Computed values

1. AlAs (space group P63mc): r2SCAN+rVV10 energy of formation -0.60 eV per atom [expt.: AlAs (F-43m): formation enthalpy = -27.8 kcal/mol (298 K)]